Simulation summary

We ran DFT-r2SCAN on vacancy-mediated lanthanum diffusion on the indium sublattice in bixbyite In2O3 (path: the lowest for long-range travel, charge -3) (remark: a rival form or path lies close; not checked against measurements) and found that its ΔVm (> 0 if the migration barrier rises under compression) is 3.3 Å3, its rate of change of the diffusion barrier with equibiaxial tensile strain in the (001) plane, lowest value over orientations is -149 meV/%, its biaxial strain sensitivity of the activation energy for migration, (001) plane, tension positive, signed maximum over orientations is 69 meV/%, its lowest (signed) strain coefficient of the migration energy among orientations, under uniaxial tension along [110] is -79 meV/% and its maximum strain derivative of the migration barrier over orientations, uniaxial stress along [110] (tensile strain positive) is 63 meV/%.